Calculated properties

Compound	Case	Method	Remark	Axial component (A∥ − A_iso)/2 of the ¹⁹⁵Pt hyperfine tensor [MHz]
Si (silicon)	Pt–As defect pair (Pt_Si–As_Si), charge -1, spin 1, about C3v symmetry, nucleus: Pt with 3 Si at 2.31 Å and 1 As at 2.42 Å, part of the defect and with the most spin	PBEsol on HSE06 geometries	transition-metal guests' couplings missed their lab check; the ground state is unsure; sensitive to the k-mesh; the orbital term is left out, and may be large	-78.6